First-principles data

Crystal  Symmetry  System  Theory  Result
La3BC2N  Cmcm, No. 63  (201) facet  r²SCAN  surface formation energy 0.95 J m-2
CdCsAs  P4/nmm, No. 129  -  HSE  calculated min. direct gap 0.89 eV
HgCuPd6RhRuSc10  P4/nmm, No. 129  interstitial H  r²SCAN  H binding energy (one added atom) 1.21 eV; relaxation volume of one H interstitial 1.6 Å³; difference in total cell magnetic moment (with minus without one interstitial H atom) -1.83 μB
TiThSi  I4/mmm, No. 139  -  r²SCAN  volume per atom 22.2 Å³ per atom
InMg8Ag15Ge8Se32  P2, No. 3  (10-1) facet  r²SCAN  surface formation energy 0.40 J m-2
MoTiN2  P-6m2, No. 187  -  r²SCAN  volume per atom 9.8 Å³ per atom
CoSr2NaN3  P21/m, No. 11  -  r²SCAN  formation energy -0.48 eV/atom
SnPt5Si  P4/mmm, No. 123  -  r²SCAN  magnetic moment 0.00 μ_B/atom